PBEsol run on NiCo₂PtB₄ (#6) finished: volume per atom = 8 Å^3/atom
CHGNet 0.3.0 (machine-learned potential) run on NiPtGeSi (#31), -0.8% [001] uniaxial strain finished: volume per atom = 15 Å^3/atom